First-principles data

PBEsol ΔSCF on r2SCAN+rVV10 geometries run on clean (1̄11)-oriented monoclinic HfO₂ surface, surface O atom (bonded to 3 Hf, and to Sn of the adsorbate; 0.4 Å below the adsorbate-free surface's top heavy atom) beside intact adsorbed Sn(NMe2)4, coverage 0.76 per nm² (remark: its lab check passed, but had no case like this) finished: binding energy E_b of the oxygen 1s level with respect to the vacuum level of the surface without adsorbates (calibrated to one measured line) = 535.35 eV, O 1s binding energy shift relative to the substrate peak = -0.30 eV
HSE06 ΔSCF on r2SCAN+rVV10 geometries run on (101) surface of α-cristobalite SiO₂ with a single-silanol density of 4.9 nm⁻², surface O atom (bonded to Si, and to Zr of the adsorbate; 0.4 Å below the adsorbate-free surface's top heavy atom) beside the adsorbed product of the step O-Zr(NMe2)3* + H → O-Zr(NMe2)2(NMeCH2)* + H2 (earlier: Zr(NMe2)4 binds at O-H and loses NMe2 as HNMe2), coverage 0.61 per nm² (remark: its lab check passed, but had no case like this; the product may have lower forms) finished: binding energy E_b of the oxygen 1s level with respect to the vacuum level of the surface without adsorbates (calibrated to one measured line) = 536.13 eV, O 1s binding energy shift relative to the substrate peak = -1.82 eV